C6H2F4 (tetrafluorobenzene) in P2_1/c
functional: r2SCAN+D4
computed E_gap: 4.1 eV

V3N2 in R-3c
functional: r²SCAN
intrinsic (phonon-limited) resistivity along the easy transport direction at 300 K: 52.96 μΩ-cm

β-magnesium molybdate in C2/m
functional: r²SCAN
density: 3.81 g/cc
energy above the convex hull of competing phases: -46 meV atom⁻¹
cohesive energy: 5.61 eV/atom

La5Te4Br in R-3m
functional: Meep, on r2SCAN+rVV10
wire-grid extinction ratio (ER) at λ = 365 nm: 5.1 dB
transmittance of the wire-grid polariser at a wavelength of 365 nm: 83 %

Rh2VSn in I4/mmm
functional: Meep, on r2SCAN
wire-grid extinction ratio (ER) at λ = 365 nm: 36.3 dB
transmittance of the wire-grid polariser at a wavelength of 365 nm: 66 %

Mn3Ni7Ge2 in I4/mmm, (116) facet
functional: r²SCAN
surface formation energy: 1.6 J/m2

Ti3C2 in P-3m1
functional: r²SCAN
net spin moment: 0.0 μB per atom

Hf2Mo2C3 in R-3m
functional: r²SCAN
net spin moment: 0.0 μB per atom

ordered ZnSe0.2S0.8 in I-4
functional: HSE
computed min. direct gap: 3.21 eV

Fe5B2 in Cmmm
functional: phonons alone in PBEsol, with the spins held in order, at 300 K
phonon-limited electron MFP at 300 K: 8.3 nm
electron-phonon resistivity ρe-ph at T = 300 K: 16.92 μΩ-cm

Mg2Ga2Te2S3 in P-3m1
functional: r2SCAN+rVV10
density: 4.17 g/cc
energy above the convex hull of competing phases: 23 meV atom⁻¹
cohesive energy: 3.68 eV/atom

Cu6SnGe in Pmm2
functional: r2SCAN, from the optical spectrum
plasma frequency of the Drude term: 6.90 eV